crystal & symmetry & system & functional & phonon frequency below which 50% of the heat is carried [cm⁻¹] & phonon frequency below which 90% of the heat is carried [cm⁻¹] \\
\hline
BaSr$_2$Mn$_2$Si$_4$O$_{14}$ & C2, monoclinic & 300 K & r2SCAN+U & 58 & 172 \\
VPd$_2$ & Immm, orthorhombic & 600 K & DFT-r2SCAN & 94 & 174 \\
RbAu3S2 & P-3m1 & at 300 K & r2SCAN+rVV10 & 22 & 69 \\
ZnNiGaO$_4$ & C2/c, monoclinic & 300 K & r2SCAN+U & 71 & 145 \\
MnInCr$_2$O$_6$ & P1, triclinic & 300 K & r2SCAN+U & 70 & 208 \\
CaBi2HfO6 & R3 & at 300 K & DFT-r2SCAN & 38 & 143 \\
Mg$_2$Co$_3$CrS$_8$ & R$\bar{3}$m, rhombohedral & 600 K & DFT-r2SCAN & 66 & 186 \\
Ge$_8$Se$_7$S & P$\bar{1}$, triclinic & 600 K & r2SCAN+rVV10 & 39 & 88 \\
SrHfWO$_6$ & P$\bar{3}$1c, trigonal & 600 K & DFT-r2SCAN & 49 & 154 \\
BaCa$_3$Te$_4$ & P6$_3$/mmc, hexagonal & 600 K & r2SCAN+rVV10 & 48 & 91 \\
NiSO$_4$ & P2$_1$/m, monoclinic & 600 K & r2SCAN+U+rVV10 & 68 & 214 \\
LaGeBO$_5$ stillwellite & P3$_1$, trigonal & 600 K & DFT-r2SCAN & 59 & 582 \\
clinopyroxene MgGeO$_3$ & - & 300 K & DFT-r2SCAN & 79 & 221 \\
GaSiSe & R$\bar{3}$m, rhombohedral & 300 K & r2SCAN+rVV10 & 63 & 160 \\
Ru2CrGe & Fm-3m & at 300 K & DFT-r2SCAN & 144 & 214 \\
Ge2SiAs3 & C2/m & at 300 K & r2SCAN+rVV10 & 52 & 111 \\
CaFeOSe & Pnma, orthorhombic & 300 K & DFT-r2SCAN & 44 & 131 \\
Sr4SeS3 & P4/mmm & at 600 K & r2SCAN+rVV10 & 59 & 128 \\
BaGd2NiO5 & Immm & at 300 K & r2SCAN+U & 65 & 274 \\
Cu2WTe4 & P-42m & at 600 K & r2SCAN+rVV10 & 30 & 66 \\
Ca$_2$GaRuO$_6$ & P2$_1$/c, monoclinic & 600 K & DFT-r2SCAN & 88 & 219 \\
Co2FeS4 & Fd-3m & at 600 K & DFT-r2SCAN & 76 & 200 \\
Y$_3$O$_2$(SeO$_3$)$_2$Cl & Pnma, orthorhombic & 600 K & DFT-r2SCAN & 53 & 348 \\
NiMnIn$_2$O$_6$ & P2$_1$/c, monoclinic & 300 K & r2SCAN+U & 63 & 247 \\